OsCr2 in Fd-3m by PBEsol → mean density of states in a window of roughly ±0.2 eV centred on EF 0.751 states/eV per atom
LuCu6O8 in Fm-3m by SevenNet-l3i5 (machine-learned potential) → volume 13.3 A^3/atom
Ti2WTa3C6 in P-3m1 by r2SCAN+SOC → volume 10.7 A^3/atom
Hf3Co4Ge4 in Immm by PBEsol → ΔEf -0.66 eV per atom